tetragonal Cl4SrZn in I41/a was studied in GGA-PBEsol, where its bulk modulus K equals 38 GPa.
orthorhombic Al5Cr3V in Imm2 was studied in PET-OMat-S (machine-learned potential), where its bulk modulus K equals 94 GPa.